Cu(111): N2* → 2 N* / harmonic transition-state theory on optB88-vdW//rev-vdW-DF2 (remark: the same calculation in rev-vdW-DF2 missed its lab check on barriers) / log10 of the forward rate constant in s⁻¹ at 200 °C: -31.7 / log10 of the forward rate constant in s⁻¹ at 300 °C: -24.6 / log10 of the forward rate constant in s⁻¹ at 400 °C: -19.6 / log10 k_b (s⁻¹ per site, unit coverages) at 300 °C: 3.3 / log10 γ at 300 °C, γ = reaction probability per gas-surface collision: -36.7
amorphous InGaZnO4 with a low mass density of 5.24 g cm⁻³, O atom (bonded to 1 In and 2 Ga; 2.84 Å from the defect) at an O vacancy holding one H (charge -1; as H on metal; the missing O was bonded to 2 Ga and 1 Zn; nearest metals Ga at 1.7 Å, Ga at 1.8 Å, Zn at 3.1 Å, Zn at 3.3 Å and In at 3.4 Å) / r²SCAN (remark: such values missed their lab check; a learned potential made the glass; metals trap two of the electrons, and in HSE06 such forms are almost never as stable as charge +1) / C_Q (e²qQ/h) of ¹⁷O: 4.39 MHz / electric field gradient asymmetry parameter: 0.57
gaseous bis(pentamethylcyclopentadienyl)strontium (Sr(C5Me5)2), C atom (bonded to 3 H and C; one of 10 alike), isolated molecule / r2SCAN on r2SCAN+rVV10 geometries / atoms-in-molecules (AIM) charge on C in the ground state: -0.01 e / Bader charge of C with the core hole (hole charge included): -1.12 e / difference between the highest and lowest initial-state C 1s shifts of like atoms: 0.24 eV
otherwise H-covered Si(111), reaction Cl* + H* → HCl(g) (recombinative desorption) at two neighbouring top atoms (Ge-Cl and Ge-H), 1.15 nm² cell / rev-vdW-DF2//r2SCAN+rVV10 (remark: r2SCAN+rVV10 missed its lab check on barriers; a state with two lone dangling bonds may have a lower, spin-polarized form; the saddle may be that of another motion) / forward activation energy: 1.91 eV / reverse barrier from the adsorbed products: 0.03 eV / effective energy barrier including the desorption step (largest climb from any state to any later state): 2.40 eV
a-HfO2 (6.7 OH/nm²), trichloro(cyclopentadienyl)hafnium adsorbed on a full inhibitor layer of bis(dimethylamino)dimethylsilane (bound by SiMe2(NMe2)2 + H* → SiC4H12N* + C2H7N; 1.7 per nm²), 1.19 nm² cell / r2SCAN+rVV10 (remark: not checked against measurements; one patch of a glass that a learned potential made) / E_ads of the molecule (negative = bound): -0.55 eV
Mo3Si in Pm-3n, free-standing 0.43 nm thick (110) film, 5 atomic layers, both faces Si-terminated, 300 K, current along [1-10] / RPBE on rescaled r2SCAN geometries (remark: not checked against measurements) / ballistic conductance per unit width: 4.33 G₀/nm / Sharvin conductance per unit cross section G_Sh/A: 0.771 ×10¹⁵ S/m² / ballistic conductance per unit area relative to bulk: 1.01 / conductivity ratio σ/σ_bulk assuming equal, constant relaxation times: 0.752
In 4-atom cluster supported on TiN(111) with a complete O layer occupying the next layer of N sites, lowest flat-lying form / r2SCAN+rVV10 (remark: an idealized termination) / minimum In–In distance within the cluster: 3.74 Å / d_min(O_surf): 2.31 Å / cluster charge by Bader (QTAIM) partitioning: 3.07 e / μ_spin(cluster), Hirshfeld: 0.0 Bohr magnetons / cluster–support adhesion energy, E_adh (gas-phase cluster fixed in the adsorbed geometry as reference, positive for binding): 7.15 eV
the reaction cyclo[C(CCH)CHCHCHCH]* → cyclo[C(C)CHCHCHCH]* + CH* on Mo(110) / harmonic transition-state theory on r2SCAN+rVV10//rev-vdW-DF2 (remark: the same calculation in rev-vdW-DF2 missed its lab check on barriers) / log10 of the forward rate constant in s⁻¹ at 200 °C: 2.0 / log10 of the forward rate constant in s⁻¹ at 300 °C: 4.0 / log10 of the forward rate constant in s⁻¹ at 400 °C: 5.4 / log10 k_b (s⁻¹ per site, unit coverages) at 300 °C: 1.9
AlMe3 adsorbed on Si(111), with one CH3 on each top Si atom, coverage 0.87 per nm², intact / rev-vdW-DF2//r2SCAN+rVV10 (remark: not checked against measurements) / binding energy relative to ½ Al2Me6(g) (negative = more stable than the free dimer): 0.04 eV
unsupported (011) nanosheet comprising 7 cationic layers of m-Hf0.5Zr0.5O2 (P21/c), Hf and Zr in alternate planes, bare / r2SCAN+rVV10 (remark: not checked against measurements; the k-mesh can miss a band edge) / EA (bulk band edge, higher-vacuum-level surface): 2.46 eV / χ (bulk CBM, lower-E_vac side): 2.06 eV
otherwise clean GaAs(001)-c(4×4)α, reaction H* + H* → H2(g) (recombinative desorption) at the two atoms of one dimer (Ga-H and As-H), the dimer is the middle one of its block, 1.28 nm² cell / RPBE//r2SCAN+rVV10 (remark: not checked against measurements; the surface rearranged as it relaxed) / ΔE_rxn (separated products): -0.26 eV / reaction energy to the adsorbed products, before desorption: -0.23 eV / energy required to desorb the gaseous product: -0.04 eV
complexation equilibrium [Mg(H2O)6]²⁺ + H2PO4⁻ ⇌ [Mg(H2PO4)(H2O)5]⁺ + H2O in water, ligand, in any protonation state: phosphate / r2SCAN-D4/SMD//B3LYP-D4 with no outer waters (remark: the same calculation in ωB97M-V/SMD missed its lab check; the method's mean absolute error on like measurements is 8.8 log units) / lg K for complex formation at 25 °C: 4.4
isolated Pt adatom on 2 ML of pseudomorphic Pt on Ru(0001) / r2SCAN+rVV10 (remark: this method missed its lab check on metal adatoms; the added element's arrangement is assumed) / E_ad, free-atom reference (negative for exothermic adsorption): -4.625 eV
indium gallium oxide (amorphous, 1 In per 2 Ga), In atom (bonded to 5 O at 2.05 to 2.28 Å), defect-free, quenched sample 1 / r²SCAN (remark: such values missed their lab check, which had only other elements; a learned potential made the glass) / ¹¹⁵In NQCC (C_Q): -208 MHz / electric field gradient asymmetry parameter: 0.74
amorphous SiO2 with 4.1 OH per nm², reaction O-H* + Ru(EtCp)2 → O-Ru(EtCp)* + EtCpH (Ru(EtCp)2 = bis(ethylcyclopentadienyl)ruthenium) at a full inhibitor layer of trimethoxy(propyl)silane (bound by Si(nPr)(OMe)3 + H* → SiC5H13O2* + CH4O; 2.8 per nm²), 1.45 nm² cell, gas at 10 Pa / transition-state theory on r2SCAN+rVV10 (remark: not checked against measurements; from a constrained structure, not a true saddle; one patch of a glass that a learned potential made; the slab has a lower form; with estimated vibrations) / log10 of the first-order pre-exponential factor for reaction of the adsorbed species in s⁻¹ at 250 °C: 11.1 / log10 of the rate constant from the adsorbed state in s⁻¹ at 250 °C: -54.5
conversion of NH3* + O* into NH2* + OH* on the Si-terminated PtSi(011) slab (bulk cell with b < a < c) / rev-vdW-DF2 (remark: this method missed its lab check; the surface itself rearranges; no saddle, as the path falls straight to the products; the top lies below the separated reactants or products) / barrier along the proposed path, relative to the separately adsorbed reactants: -0.31 eV
F at the Σ5 (210)[001] symmetric tilt grain boundary in fcc Ir, 1.21 solute atoms per nm² / r²SCAN (remark: this method missed its lab check) / energy change on moving the solute from its most stable bulk Ir site to the most stable segregation site (negative if bound): -1.41 eV
non-crystalline Si3N4 with 4.3 surface NH2 and 4.3 surface NH per square nanometer, reaction N-H* + MoCl5 → N-MoCl4* + HCl at a full inhibitor layer of dichlorodimethylsilane (bound by SiMe2Cl2 + H* → SiC2H6Cl* + HCl; 2.6 per nm²), 1.16 nm² cell / optB88-vdW//r2SCAN+rVV10 (remark: not checked against measurements; its edge-sharing tetrahedra may be unusually reactive; one patch of a glass that a learned potential made; the slab has a lower form) / reaction energy including product desorption, relative to the separated reactants: -0.15 eV
Ge3≡Ge• dangling bond near the GeO2/Ge(001) interface, 1.5 Å into the Ge from interface 2, total charge 0, reaction: Ge-H → bare Ge + H in a nearby bond / RPBE + transition-state theory with a kT/h prefactor (remark: one path at one site in one model; may include a change elsewhere in the stack; more than one step, with one saddle converged; not checked against measurements) / order of magnitude, log10(k/s⁻¹), of the forward rate with zero-point vibrational energy correction at 125 °C: -3.6 / order of magnitude, log10(k/s⁻¹), of the forward rate with zero-point vibrational energy correction at 400 °C: 3.4
Si3Ge:P (space group P-4m2, 12.5% of Ge sites, [P] = 1.5×10²¹ cm⁻³), ordered alloy, periodic array of neutral dopants, at the undoped r2SCAN lattice, no spin-orbit coupling / LAK on r2SCAN geometries (remark: not checked against measurements; the sampled k-points may miss some valleys) / E_F − E_C (undoped host with the same number of electrons in jellium): 0.492 eV
perovskite PbSnO3, stress-free, space group R3c, pseudocubic axes a ≤ b ≤ c, single domain at 0 K and fixed strain / GGA-PBEsol (remark: not checked against measurements; the cell is polar, so this may be a frozen ferroelectric's response) / static κ along the a axis: 50.5 / static permittivity ε_b: 50.9 / c-axis static κ: 50.9
EtOH adsorbed on bare α-Al2O3(0001), coverage 0.73 per nm², intact / r2SCAN+rVV10 / shortest O-Al bond length between adsorbate and surface: 1.90 Å / largest change in C-O bond length on adsorption: 0.047 Å / largest change in O-H bond length on adsorption: 0.011 Å
wurtzite Al0.67Sc0.33N carrying Be on the cation sublattice at 8.33% site occupancy and O on the anion sublattice at 8.33% site occupancy, stress-free, one quasi-random Al28Sc16Be4N44O4 cell, lowest unconstrained path found for polarization reversal in 48 formula units / LDA (remark: not checked against measurements) / energy barrier for polarization reversal: 41.9 meV per formula unit
gas-phase reaction BMe2(OiPr) → BMe2(OH) + propene / transition-state theory on ωB97M(2)//PBE0-D3(BJ) (remark: not checked against measurements) / log10 k_uni (s⁻¹) in the high-pressure limit at 200 °C: -14.9 / log10 k_uni (s⁻¹) in the high-pressure limit at 300 °C: -9.8 / log10 k_uni (s⁻¹) in the high-pressure limit at 400 °C: -6.3
the aqueous cleavage of the Si-N bond of Si(NH2)2(OH)-NHSiH3 (a cluster model of silicon nitride) by water (helped by acetic acid), 3 further explicit waters, etchant at 1 mol/L, associative path / PBE0-D3(BJ)/SMD//B3LYP-D4 (remark: this method missed its lab check) / Gibbs energy ΔG of the post-reactive complex relative to the reactants at infinite separation (25 °C): -82.6 kJ mol⁻¹
Pca2₁ HfO2 with an uncompensated oxygen-vacancy concentration of 3.12% of the O sublattice, (001) film at -2% biaxial strain, Hf32O62 cell / GGA-PBEsol (remark: not checked against measurements) / lattice parameter a: 5.123 Å / cell parameter b: 4.914 Å / lattice constant c: 5.094 Å
gas-phase reaction cyclo[C(CH2CH3)CH2CH2CHCHCH] → cyclo[C(CH2CH3)CH2CHCHCHCH] + H / a collision-limit estimate on r2SCAN-D4//PBE0-D3(BJ) with Lindemann falloff (remark: not checked against measurements) / log k upper limit (base 10, k in s⁻¹) at 300 °C and 100 Pa N2: -9.4
loss of one Cl atom from adsorbed SiH2Cl2 to the surface, forming SiH2Cl* and Cl*, on Si-terminated CoSi2(111) / RPBE//rev-vdW-DF2 (remark: the reactant is unbound in this method, so this means little) / activation energy from the adsorbed reactant: 1.01 eV
one Ta atom on free-standing monolayer 1T-TiS2 with two S vacancies, one in each face and as close as they can be, at the transition state for passing through / r2SCAN+rVV10 / absolute out-of-plane displacement from the sheet mid-plane: 0.19 Å / electrons lost by Ta according to Bader charge analysis: 1.16 e / Hirshfeld atomic spin moment, Ta: 1.27 Bohr magnetons / total magnetic moment: 5 Bohr magnetons / closest Ta–S distance: 2.42 Å / closest Ta–Ti distance: 2.74 Å
gallium zinc oxide (amorphous, 1 Ga per 1 Zn), Ga atom (bonded to 4 O; 3.87 Å from the defect) at an O vacancy (charge 0; the missing O was bonded to 2 Ga and 1 Zn; nearest metals Zn at 1.6 Å, Ga at 1.6 Å, Ga at 2.7 Å, Zn at 3.7 Å and Ga at 3.7 Å) / r²SCAN (remark: not checked against measurements; a learned potential made the glass; with the core hole its sign may differ) / initial-state contribution to the Ga 1s binding energy shift from the average over Ga atoms in the defect-free film: -0.47 eV / Ga 1s binding energy shift in the initial-state approximation, relative to the same atom without the defect: -0.08 eV
otherwise H-covered GaN(0001), reaction NH2* + H* → NH* + H2(g) (elimination from an adsorbed fragment; the group's H leaves with the other site's H) at two neighbouring top atoms (Ga-NH2 and Ga-H), H on three top atoms in four, 1.05 nm² cell / rev-vdW-DF2//r2SCAN+rVV10 (remark: not checked against measurements; the surface rearranged as it relaxed) / forward activation energy: 1.84 eV / reverse barrier from the adsorbed products: 0.72 eV
Si22C22O33H66 model of organosilicate glass (SiCOH) with a methyl-to-silicon ratio of 1, reaction Si-O + HCl → Si-Cl + H-O of one molecule with one Si-O bond, at one 1.64 Å bond picked for a low transition state, with the attacked Si bonded to O at 1.62, O at 1.64, O at 1.65 and C at 1.84 Å, and the leaving O to 2 Si at an angle of 127° to the bond / transition-state theory on r2SCAN+rVV10 (remark: not checked against measurements; the glass is a bond-switching model; may be several orders of magnitude too high; rough, as the saddle's unstable mode wasn't resolved; no tunnelling or back reaction) / log10 of the reaction rate constant k in s⁻¹ at 25 °C, starting from the molecular precursor state beside the bond: -11.2 / log10 of the reaction rate per bond in s⁻¹ at 25 °C, in equilibrium with the gas at 1 bar: -11.3